DFT results

When K6OTe2 [No. 164] is calculated with r2SCAN+rVV10, the K 3p electron count per atom (filled states) is 6.0, the centroid of the occupied K 3p PDOS (E_VBM = 0) is -13.72 eV, the O 2p electron count per atom (filled states) is 5.4, the centroid of the occupied O 2p PDOS (E_VBM = 0) is -0.18 eV, the Te 5s electron count per atom (filled states) is 1.8 and the centroid of the occupied Te 5s PDOS (E_VBM = 0) is -9.25 eV. When AlCuZr4 [No. 97] is calculated with DFT (r2SCAN), the ρλ along the worst axis is 27.7 ×10⁻¹⁶ Ω m². We ran r2SCAN shifted to the HSE06 gap on Rb3(B12H12)At [R-3m] and found that its refractive index at 589 nm (E ⊥ c) is 1.82 and its refractive index nc at 589 nm is 1.81. When Pt2La3Ge4 [No. 12] is calculated with DFT (r2SCAN), the Ge 4s electron count per atom (filled states) is 1.4, the Ge 4s-band center vs. EF (occupied states) is -8.71 eV, the Ge 4p electron count per atom (filled states) is 2.8 and the Ge 4p-band center vs. EF (occupied states) is -2.91 eV. We ran r2SCAN+U+rVV10 on VLiRb2Br6 [No. 12] and found that its average partial charge on rubidium by Bader partitioning is 0.87 e, its average partial charge on lithium by Bader partitioning is 0.90 e, its average partial charge on vanadium by Bader partitioning is 1.63 e and its average partial charge on bromine by Bader partitioning is -0.71 e. We ran r2SCAN+U on Ba2CrF6 [Cmce] and found that its avg. spin mag. moment per Cr (own + induced) is 4 Bohr magnetons. When W3VTa4 [No. 47] is calculated with DFT (r2SCAN), the absolute value of the spin moment μS at the V site (SOC included) is 1.49 Bohr magnetons. When Ba2Pd2Al [C2/c] is calculated with DFT (r2SCAN), the bare plasma frequency ωpl is 2.37 eV, the Fermi-surface rms average of vF is 4.62 ×10⁵ m/s, the product of resistivity and mean free path is 43.7 ×10⁻¹⁶ Ω m², the minimum unscreened plasma frequency is 1.68 eV, the largest intraband plasma frequency is 3.15 eV and the resistivity scaling figure of merit ρλ for the best axis is 26.7 ×10⁻¹⁶ Ω m². We ran DFT (r2SCAN) on Ag2Cu2NpS4 [C2/m] and found that its Cu–S nearest-neighbor distance is 2.29 Å, its Ag–S nearest-neighbor distance is 2.68 Å and its Np–S nearest-neighbor distance is 2.69 Å. We ran DFT (r2SCAN) on CeLaGe4 [No. 119] and found that its La 5d electron count per atom (filled states) is 2.1, its La 5d-band center vs. EF (occupied states) is -2.56 eV, its La 4f electron count per atom (filled states) is 0.2, its La 4f-band center vs. EF (occupied states) is -1.61 eV, its Ce 5d electron count per atom (filled states) is 2.1 and its Ce 5d-band center vs. EF (occupied states) is -2.52 eV. We ran DFT (r2SCAN) on InAgK2F6 [No. 148] and found that its In 5p electron count per atom (filled states) is 0.5, its centroid of the occupied In 5p PDOS (E_VBM = 0) is -4.69 eV, its F 2p electron count per atom (filled states) is 5.7 and its centroid of the occupied F 2p PDOS (E_VBM = 0) is -3.64 eV. We ran DFT (r2SCAN) on CaPdZn2Si [Imm2] and found that its Pd quadrupolar coupling magnitude is 29.8 MHz, its highest NQR transition frequency for Pd is 8.08 MHz, its Si-site Vzz is 1.62 ×10²¹ V/m² and its Si quadrupolar asymmetry parameter ηQ is 0.33. We ran DFT (r2SCAN) on NbTi3C2As2 [No. 156] and found that its Ti–C nearest-neighbor distance is 2.17 Å, its Nb–C nearest-neighbor distance is 2.23 Å and its Ti–As nearest-neighbor distance is 2.60 Å. When Sn6Au3La2 [No. 63] is calculated with DFT (r2SCAN), the La-5d N(EF) per eV per La atom is 0.57, the La-4f N(EF) per eV per La atom is 0.12, the Au-5d N(EF) per eV per Au atom is 0.12, the Sn-5s N(EF) per eV per Sn atom is 0.047 and the Sn-5p N(EF) per eV per Sn atom is 0.33. When Pd2InGa [P63/mmc] is calculated with DFT (r2SCAN), the ρλ along the worst axis is 25.6 ×10⁻¹⁶ Ω m². When Al4AuPd [No. 123] is calculated with DFT (r2SCAN), the imaginary part of the interband dielectric function at 0.5 eV is 59, the imaginary part of the interband dielectric function at 0.75 eV is 20, the imaginary part of the interband dielectric function at 1 eV is 9.4, the imaginary part of the interband dielectric function at 1.25 eV is 5.6, the imaginary part of the interband dielectric function at 1.5 eV is 3.4 and the imaginary part of the interband dielectric function at 2 eV is 1.7. When AlZnV6 [No. 38] is calculated with DFT (r2SCAN), the mean V Bader volume is 13.4 Å³, the mean Zn Bader volume is 16.1 Å³ and the mean Al Bader volume is 15.2 Å³. When InNa2SbCl6 [No. 146] is calculated with r2SCAN+rVV10, the ΔEf is -1.5 eV/atom. When MnPdBr6 [C2/m] is calculated with r2SCAN+U+rVV10, the avg. spin mag. moment per Mn (own + induced) is 5 Bohr magnetons. When PuCu2Br8 [No. 12] is calculated with r2SCAN+rVV10, the valence-band hole effective mass at an angle of 5° to a is 2.4 mₑ, the hole mass along the b-axis is 4.9 mₑ and the hole effective mass at 5° from the normal to the ab plane is 16 mₑ. We ran r2SCAN+U on NaFe3Al6Si6O30B3F [No. 160] and found that its B–O nearest-neighbor distance is 1.37 Å, its Si–O nearest-neighbor distance is 1.61 Å, its Al–O nearest-neighbor distance is 1.88 Å, its Fe–O nearest-neighbor distance is 1.90 Å, its Fe–F nearest-neighbor distance is 2.20 Å and its Na–O nearest-neighbor distance is 2.55 Å. We ran DFT (r2SCAN) on Mg2Ga2Sn [P4/mbm] and found that its average partial charge on magnesium by Bader partitioning is 1.53 e, its average partial charge on gallium by Bader partitioning is -1.28 e and its average partial charge on tin by Bader partitioning is -0.51 e. We ran DFT (r2SCAN) on MgY2C [No. 194] and found that its maximum spin moment within an atomic sphere is 0.08 Bohr magnetons, its average spin splitting in the highest 1 eV of occupied states is 0.032 eV, its splitting between spin-up and spin-down bands averaged over the bottom 1 eV of empty states is 0.021 eV, its max. current spin polarization P_max is 0.0 % and its min E(other magnetic orders) − min E(altermagnetic orders) is 6.1 meV per magnetic atom. When perovskite SrIrO3 [Pnma] is calculated with DFT (r2SCAN), the elastic constant C11 is 240 GPa, the elastic constant C12 is 130 GPa, the elastic constant C13 is 180 GPa, the elastic constant C22 is 310 GPa, the elastic constant C23 is 138 GPa and the elastic constant C33 is 262 GPa.